Computed values

With HSE06, we obtain for the (010) surface plane of Sr₄PtZr₃O₁₂ (P1̄, #2) (outermost layer O, subsurface O and SrO, from the bulk band edges) an E_vac − E_VBM of 6.57 eV. Calculations on the (001) surface of Eu2PdH4 (Pnma) (ending in EuPdH over H, from the bulk band edges) with HSE06 yield an E_vac − E_VBM of 3.31 eV.